Calculated properties

When PbHf<sub>2</sub>SiO<sub>8</sub> (No. 3) is calculated with DFT-LDA, the conduction-band effective mass is 0.66 m_e.
We ran revPBE on Li<sub>2</sub>TaNbO<sub>6</sub> (No. 146) (under an applied pressure of 4 GPa) (remark: doubtful) and found that its conduction-band effective mass is 1.19 m_e.
We ran DFT (PBEsol) on Pb<sub>2</sub>HfTiO<sub>6</sub> (No. 25) (remark: doubtful) and found that its conduction-band effective mass is 1.08 m_e.
We ran MS2 on InB<sub>3</sub>N<sub>3</sub>As (No. 25) (remark: doubtful) and found that its conduction-band effective mass is 0.63 m_e.
We ran AM05 on M'-lutetium tantalate (No. 13) (under uniaxial strain of +1.5% in the [010] direction) (remark: doubtful) and found that its conduction-band effective mass is 1.94 m_e.
When BaAg<sub>2</sub>SnS<sub>4</sub> (No. 23) (under biaxial strain of -0.5% in the (001) plane) is calculated with r2SCAN meta-GGA, the conduction-band effective mass is 0.31 m_e.
We ran GFN1-xTB (tight binding) on Ge<sub>7</sub>Si<sub>3</sub> (No. 160) (+1.6% (10-10) biaxial strain, out-of-plane dimension fixed) (remark: doubtful: the gap is so narrow that the bands may be inverted) and found that its conduction-band effective mass is 0.35 m_e.
When GaScO<sub>3</sub> (No. 156) is calculated with WC, the conduction-band effective mass is 0.37 m_e.
We ran AM05 on AgLi<sub>3</sub>H<sub>8</sub>N<sub>4</sub> (No. 82) (under biaxial strain of -3% in the (001) plane) and found that its conduction-band effective mass is 0.51 m_e.
We ran PBE+D3 on AlBNAs (No. 187) (under biaxial strain of +0.5% in the (0001) plane) and found that its conduction-band effective mass is 0.25 m_e.
We ran optB86b-vdW on HfTi<sub>3</sub>O<sub>8</sub> (No. 12) (under uniaxial strain of -0.75% in the [001] direction) (remark: doubtful) and found that its conduction-band effective mass is 0.95 m_e.
When TiSiO<sub>4</sub> (titanium orthosilicate) (No. 4) (at the lattice parameters of SiGeO<sub>4</sub>) is calculated with r2SCAN meta-GGA (remark: doubtful), the conduction-band effective mass is 4.82 m_e.
When SiO2 (I4/mmm) (at 12 GPa) is calculated with DFT (PBEsol), the conduction-band effective mass is 0.63 m_e. In the lab, SiO2 (amorphous) shows an electron mass of 0.5 m_e (film, tunnelling effective mass, thermally grown thin oxide, Fowler-Nordheim tunnelling).
We ran r2SCAN meta-GGA on Ge<sub>2</sub>HfSnO<sub>6</sub> (No. 123) and found that its conduction-band effective mass is 0.31 m_e.
We ran DFT (PBEsol) on Sn<sub>2</sub>WSiO<sub>8</sub> (No. 160) (under an applied pressure of 2 GPa) and found that its conduction-band effective mass is 0.69 m_e.
We ran GLLB-SC on TiO<sub>2</sub> (titania) (No. 227) (under an applied pressure of 1.5 GPa) and found that its conduction-band effective mass is 1.16 m_e. As measured, TiO2 (anatase, I41/amd) at ambient pressure has an electron mass of 1 m_e (single crystal).